DFT results

the cesium magnesium silver selenide CsMgAgSe₂ in Cmme was studied in DFT (LDA), where its electron effective mass equals 0.34 m_e.
Within AM05, the hafnium titanium niobium nitride HfTiNbN₃ in I4mm is found to have a density of states within about 0.4 eV of the Fermi level of 0.403 states/eV per atom.